r²SCAN predicts that Ba3Pd8Pt [R-3m, rhombohedral] has a states at Fermi level with spin-orbit coupling of 0.80 per eV per atom.
r²SCAN predicts that ZrTi2Ta [P4/mmm, tetragonal] has an electrons per atom (filled shells, Zr 4d) of 3.2, a band centre from the Fermi level (filled shells, Zr 4d) of -1.34 eV, an electrons per atom (filled shells, Ti 3d) of 2.9, a band centre from the Fermi level (filled shells, Ti 3d) of -1.17 eV, an electrons per atom (filled shells, Ta 5d) of 4.2 and a band centre from the Fermi level (filled shells, Ta 5d) of -1.53 eV.
r²SCAN gives Sr2Cu4SnSb3 [P-4m2, tetragonal] a bulk modulus of 67 GPa.
r²SCAN gives Sc12Cu6In [Im-3] a formation energy of -0.23 eV/atom.